Computed values

r²SCAN+rVV10 gives polar orthorhombic (Pca21) HfO2 with Zr on 25% of the cation sites, with the dopants filling adjacent cation planes in turn, normal to the polar phase's a axis (stress-free, Hf24Zr8O64 cell, uniform polarization reversal with oxygen crossing the cation planes, through Pbcm) a mean anion displacement relative to the cations of 0.690 Å and an average effective charge carried by an anion during switching of -2.04 e.

r²SCAN+rVV10 gives the polar o-phase of HfO2 (Pca2_1) with Sn substituting 6.25% of the cations and 3.12% of the O sites left vacant without charge compensation (stress-free, one quasi-random Hf30Sn2O62 cell, uniform polarization reversal with oxygen crossing the cation planes, through Pbcm) a mean anion displacement relative to the cations of 0.673 Å and an average effective charge carried by an anion during switching of -2.13 e.

r²SCAN+rVV10 predicts that N-substituted o-ZrO2 (Pca2₁, polar) with N on 3.12% of anion sites and compensating vacancies on 1.56% of O sites (stress-free, Zr32O61N2 cell, uniform polarization reversal through the tetragonal structure) has a mean anion displacement relative to the cations of 0.533 Å and an average effective charge carried by an anion during switching of -1.98 e.

r²SCAN+rVV10 gives ZrO2:Y (Pca2₁, 6.25% cation-site substitution, 1.56% of O sites vacant for charge balance) ((001) film at +2% biaxial strain, one quasi-random Zr30Y2O63 cell, uniform polarization reversal with the polar and spacer layers swapping roles) a mean anion displacement relative to the cations of 0.480 Å and an average effective charge carried by an anion during switching of -1.88 e.

r²SCAN+rVV10 predicts that polar orthorhombic (Pca21) ZrO2 with Nb on 12.5% of the cation sites and N on 6.25% of the anion sites (stress-free, one quasi-random Zr28Nb4O60N4 cell, uniform polarization reversal through the tetragonal structure) (remark: the tetragonal structure is distorted) has a mean anion displacement relative to the cations of 0.575 Å and an average effective charge carried by an anion during switching of -1.98 e.

r²SCAN+rVV10 predicts that GaN (wurtzite), Ca content 8.33% and Ta content 4.17% of cation sites (stress-free, one quasi-random Ga42Ca4Ta2N48 cell, uniform polarization reversal through the layered hexagonal structure) has a mean anion displacement relative to the cations of 1.259 Å and an average effective charge carried by an anion during switching of -2.98 e.

r²SCAN+rVV10 predicts that Ce-alloyed polar Pca2₁ HfO2 with Ce on 6.25% of cation sites ((111) film at +1% biaxial strain, one quasi-random Hf30Ce2O64 cell, uniform polarization reversal with the polar and spacer layers swapping roles) has a mean anion displacement relative to the cations of 0.543 Å and an average effective charge carried by an anion during switching of -1.93 e.

r²SCAN+rVV10 gives the polar Pca2₁ phase of HfO2 with 3.12 cat.% Al and 3.12 cat.% Nb (stress-free, one quasi-random Hf30AlNbO64 cell, uniform polarization reversal through the tetragonal structure) (remark: the tetragonal structure is distorted) a mean anion displacement relative to the cations of 0.548 Å and an average effective charge carried by an anion during switching of -1.95 e.

r²SCAN+rVV10 gives wurtzite AlN with Mg on 8.33% of the cation sites and Ti on 8.33% of the cation sites ((0001) film at 0% biaxial strain, one quasi-random Al40Mg4Ti4N48 cell, uniform polarization reversal through the layered hexagonal structure) a mean anion displacement relative to the cations of 1.145 Å and an average effective charge carried by an anion during switching of -3.00 e.

r²SCAN+rVV10 gives charge-compensated Y/Ga co-doped polar orthorhombic Hf0.5Zr0.5O2 (Pca2_1) with Y on 3.12% and Ga on 3.12% of cation sites and vacancies on 1.56% of O sites (stress-free, one quasi-random Hf15Zr15YGaO63 cell, uniform polarization reversal with oxygen crossing the cation planes, through Pbcm) a mean anion displacement relative to the cations of 0.719 Å and an average effective charge carried by an anion during switching of -2.02 e.

r²SCAN+rVV10 predicts that ZrO2:Ca (Pca2₁, 3.12% cation-site substitution, 1.56% of O sites vacant for charge balance) ((001) film at +3% biaxial strain, one quasi-random Zr31CaO63 cell, uniform polarization reversal with the polar and spacer layers swapping roles) has a mean anion displacement relative to the cations of 0.447 Å and an average effective charge carried by an anion during switching of -1.83 e.

r²SCAN+rVV10 predicts that the polar Pca2₁ phase of HfO2 with 6.25 cat.% Sc and 6.25 cat.% Ta (stress-free, one quasi-random Hf28Sc2Ta2O64 cell, uniform polarization reversal through the tetragonal structure) has a mean anion displacement relative to the cations of 0.572 Å and an average effective charge carried by an anion during switching of -1.95 e.

r²SCAN+rVV10 gives polar orthorhombic (Pca21) ZrO2 with Gd on 6.25% of the cation sites and compensating vacancies on 1.56% of the O sites ((111) film at -1% biaxial strain, one quasi-random Zr30Gd2O63 cell, uniform polarization reversal with the polar and spacer layers swapping roles) a mean anion displacement relative to the cations of 0.538 Å and an average effective charge carried by an anion during switching of -1.99 e.

r²SCAN+rVV10 gives polar orthorhombic (Pca21) HfO2 with B on 12.5% of the cation sites and compensating vacancies on 3.12% of the O sites (stress-free, one quasi-random Hf28B4O62 cell, uniform polarization reversal through the tetragonal structure) (remark: the tetragonal structure is no minimum here, so the path may pass by others) a mean anion displacement relative to the cations of 0.465 Å and an average effective charge carried by an anion during switching of -1.95 e.

r²SCAN+rVV10 gives polar orthorhombic (Pca21) HfO2 with La on 3.12% of the cation sites and F on 1.56% of the anion sites (stress-free, one quasi-random Hf31LaO63F cell, uniform polarization reversal with the polar and spacer layers swapping roles) a mean anion displacement relative to the cations of 0.565 Å and an average effective charge carried by an anion during switching of -1.93 e.

r²SCAN+rVV10 predicts that ZrO2:Sc (Pca2₁, 6.25% cation-site substitution, 1.56% of O sites vacant for charge balance) ((001) film at 0% biaxial strain, one quasi-random Zr30Sc2O63 cell, uniform polarization reversal with the polar and spacer layers swapping roles) has a mean anion displacement relative to the cations of 0.537 Å and an average effective charge carried by an anion during switching of -1.97 e.